Simulation summary

compound; symmetry; system; theory; remark; result; experiment
the second transition state in the aqueous cleavage of the Si-N bond of SiF3-N(SiH3)2 (a cluster model of silicon nitride) by water (helped by F⁻); -; "3 further explicit waters, etchant at 1 mol/L, associative path; at this point: Si-O forms"; ωB97M-V/SMD//B3LYP-D4; -; "Wiberg bond index of the Si–N bond to the leaving group 0.69; intrinsic atomic orbital (IAO) charge on the Si center 1.97 e; q_IAO(leaving N) -1.34 e; Si-O Wiberg bond order (forming bond) 0.09"; -
NbAs; I4_1md, no. 109; freestanding nanowire (growth direction [100], diameter 0.81 nm), wire stoichiometry Nb5As5, 10 atoms in the 1D unit cell; PBEsol on rescaled r2SCAN geometries; not checked against measurements; "excess energy with respect to bulk at 0 K 0.936 eV per atom; excess energy per unit nominal surface area at 0 K 1.73 J m⁻²"; -
the reaction HCOOH* → COOH* + H* on Mo(110) precovered with 6.2 O per nm²; -; 1.12 nm² cell; harmonic transition-state theory on rev-vdW-DF2; "this method missed its lab check on clean surfaces' barriers; the layer rearranges into a higher form than its reference, and a lower one may exist; the barrier may be too high, as the path starts above the reactants' lowest state"; "log10(k_1/s⁻¹), forward step, T = 200 °C 10.6; log10(k_1/s⁻¹), forward step, T = 300 °C 11.1; log10(k_1/s⁻¹), forward step, T = 400 °C 11.5"; -
amorphous In-Zn oxide (In:Zn = 1:3); -; "O atom (of a hydroxyl; neighbours Zn at 1.98 Å (which has 4 O), Zn at 2.09 Å (4 O), Zn at 2.13 Å (5 O); H at 1.026 Å; 1.03 Å from the defect) at interstitial H (charge +1; as a hydroxyl; nearest metals Zn at 2.3 Å, Zn at 2.3 Å, Zn at 2.5 Å, Zn at 2.5 Å and In at 2.6 Å)"; DFT (r2SCAN); "such values missed their lab check; a learned potential made the glass"; "¹⁷O quadrupolar coupling constant C_Q -3.11 MHz; asymmetry parameter η of the electric field gradient tensor 0.63"; -
amorphous InGaZnO4 of low density (4.75 g/cm³); -; "In atom (neighbours O at 2.01, 2.07, 2.14, 2.16 and 2.36 Å; nearest metal Ga at 3.29 Å; 4.99 Å from the defect) at an O vacancy (charge +1; the missing O was bonded to 1 In and 2 Ga; nearest metals Ga at 1.9 Å, In at 2.2 Å, Ga at 2.6 Å, Zn at 3.2 Å and Zn at 3.3 Å)"; LAK on r2SCAN geometries; "a learned potential made the glass; this form is never the stable one in HSE06"; "local s spin magnetization inside the PAW sphere 0.005 electrons; α minus β p-electron population in the atom's PAW sphere 0.003 electrons; d contribution to the atomic spin moment inside the PAW sphere 0.001 electrons"; -
cleavage of the Si–O bond in the Ti silicate model cluster Si(OH)3-OTi(OH)3 by aqueous HF; -; 3 additional explicit water molecules, 1 M etchant, associative mechanism; ωB97M-V/SMD//B3LYP-D4; "this method missed its lab check; the metal has fewer neighbors than in many solids, so may react far more easily than its film; the metal may hold too few waters; forms with a further bridge, which can be much lower, were left out"; "Gibbs free energy of activation ΔG‡ at 25 °C for the greatest climb from the reactants or any previously reached minimum 49.0 kJ mol⁻¹; log10 of the Eyring rate constant per bond (s⁻¹) at 25 °C and 1 M etchant 4.2"; -
Zr2Ga3; Fdd2, no. 43; relaxed using the r2SCAN functional, c the shortest axis and b the longest; r2SCAN with spin–orbit coupling; -; "G/A (ballistic) across (001) 0.482 ×10¹⁵ S/m²; G/A (ballistic) across (100) 0.339 ×10¹⁵ S/m²; G/A (ballistic) across (010) 0.311 ×10¹⁵ S/m²; G/A (ballistic) across (110) 0.337 ×10¹⁵ S/m²; G/A (ballistic) across (101) 0.447 ×10¹⁵ S/m²; G/A (ballistic) across (011) 0.463 ×10¹⁵ S/m²"; -
Sb substituting for Se in free-standing monolayer 2H-MoSe2; -; -; hybrid DFT (HSE06); such sites, shapes and spins missed their lab check; "M_tot (spin only, q = -1) 0.0 μB; nearest-neighbour Sb–Mo distance in charge state -1 2.74 angstrom; Bader charge of the Sb atom in charge state -1 0.02 e"; -
Re-segregated Mo(110)/TiN(001) coincidence interface; -; solute on the most open Mo site, one per 0.84 nm², 12:10 cell match, 26.2° rotation, TiN strain -1.9% and -4.1%; DFT (r2SCAN); "not checked against measurements; an idealized interface, with no sites tried inside the TiN"; solute binding energy relative to a substitutional site in bulk Mo, negative if bound 0.14 eV; -
reaction SnH2(CF3)(g) + e⁻ → SnH2⁻(g) + CF3(g); -; -; CCSD(T)//ωB97X-D3(BJ); not checked against measurements; thermochemical reaction threshold ΔE(0 K) 0.48 eV; -
Ru; P6_3/mmc, no. 194; isolated 1.49 nm thick (0001) slab, 7 monolayers, 300 K, transport along [11-20]; RPBE on rescaled r2SCAN geometries; not checked against measurements; "conductance per unit width in the ballistic limit (Fermi energy shifted by -0.2 eV) 28.7 G₀/nm; conductance per unit width in the ballistic limit (Fermi energy shifted by -0.1 eV) 31.0 G₀/nm; conductance per unit width in the ballistic limit (Fermi energy shifted by +0.1 eV) 29.2 G₀/nm; conductance per unit width in the ballistic limit (Fermi energy shifted by +0.2 eV) 29.7 G₀/nm"; -
zincblende GaP; -; Ti at the Ga position, minimum-energy configuration at every charge state; DD-r2SCAN; not checked against measurements; "ε(0/1-) − E_v 1.52 eV; ∂(ε(0/-1) − E_VBM)/∂P 6 meV/GPa; rate of change with pressure of E_C − E_T for the (0/-1) level -23 meV/GPa"; GaP (F-43m): defect level below the conduction band 0.5 eV (for Ti, acceptor, substitutional, DLTS and DLOS)
monoclinic ZrO2; P2_1/c, no. 14; Zr-site vacancy, total spin moment of 0 μB in the 0 charge state and 1 μB in the -1 charge state; hybrid DFT (HSE06); "a lower electronic state was found; one vibration describes it poorly; the host also self-traps holes; such barriers missed their lab check, and real ones can be far lower"; classical hole trapping barrier from configuration-coordinate potential energy curves, defect charge -1 before capture 0.06 eV; -
bare CoSi2(111), ending in a Si-Co-Si trilayer; -; "surface Si atom (bonded to 3 Co and 2 Si, and to O of the adsorbate; level with the adsorbate-free surface's top heavy atom) beside intact adsorbed CO2, coverage 0.91 per nm²"; RPBE ΔSCF on r2SCAN+rVV10 geometries; its lab check passed, but had no case like this; "E_B(Si 2p3/2) (E_F = 0, calibrated to one experimental line) 99.81 eV; Si 2p3/2 CLS relative to the substrate component 0.32 eV"; -
bare platinum (111) facet; -; etch step CH3F(g) → CH3 (on 1 Pt) + F (on 1 Pt) (CH3F breaking its C-F bond), 1.07 nm^2 surface supercell; r2SCAN+rVV10; its electronic state is in doubt; "Bader charge of the reacting Pt atom at the transition state 0.21 e; Bader charge of the reacting C atom at the transition state 0.08 e; Bader charge of the reacting F atom at the transition state -0.56 e"; -
CH3NHCHCH adsorbed on Co/Si-terminated CoSi(100); -; -; rev-vdW-DF2; this method missed its lab check; ΔE_f (vs. CH4(g), NH3(g), H2(g)) 2.56 eV; -